Simulation summary

| formula | space group | system | functional | remark | M_tot per cell [Bohr magnetons] | maximum local spin moment [Bohr magnetons] |
|---|---|---|---|---|---|---|
| AlGaLi2O4 | C2/m, monoclinic | neutral Al vacancy, 32-atom cell | GGA-PBE | - | 3 | 0.398 |
| Na5Cl4Br | R-3m, rhombohedral | neutral Cl vacancy (site 1 of 2), 30-atom cell | LDA | doubtful: the moment doesn't fit the electron count, so bands are partly filled on this k-mesh | 0.778 | 0.133 |
| GeSb2SeTe3 | - | neutral Ge vacancy in a sheet, 28-atom cell | GGA-PBE | doubtful: the moment doesn't fit the electron count, so bands are partly filled on this k-mesh | 1.111 | 0.201 |
| tetragonal double perovskite GaSr2SbO6 | - | neutral Sb vacancy, 40-atom cell | r2SCAN+rVV10 | - | 5 | 0.679 |
| MgZn3O4 | P3m1 | In substituting for Zn (site 1 of 3), 16.7% In | HSE03 | doubtful | 0.440 | 0.106 |
| demicheleite-(I) (bismuth thioiodide) | - | neutral Bi vacancy, 24-atom cell | PBEsol+D3(BJ) | doubtful: it relaxed to a cell whose proportions differ from the given one's by over 8% | 0.850 | 0.223 |
| Na4HgP2 | R-3m | Sn substituting for P, 1 in 8 | LAK | - | 1 | 0.278 |
| Rb2TeSe4 | C2/m, monoclinic | Nb at the Te position, 25% Nb | GGA-PBEsol | - | 1 | 0.650 |